DFT results

* TcO₃ (No. 221), temperature: 300: PET-MAD, anharmonic (SCPH), on a structure that the potential relaxed and DFT didn't lowest static frequency in the superlattice at 300 K by SCPH in a learned potential 29 cm⁻¹, static frequency of the softest mode that doubles the cell at 300 K by SCPH in a learned potential 29 cm⁻¹, anharmonicity σ, with zero-point motion, at 300 K by SCPH in a learned potential 0.34, vibrational free energy at 300 K by SCPH in a learned potential 49.1 meV per atom, temperature from which it is stable by SCPH in a learned potential 10 K, anharmonicity σ, without zero-point motion, at 300 K by SCPH in a learned potential 0.32